First-principles data

1. MnFe3Se4F4 [P3m1]: r2SCAN+rVV10 (remark: doubtful: it includes the strain energy of another functional's geometry) ΔH_mix relative to MnSeF (P3m1) and FeSeF (P3m1) 10.39 meV/atom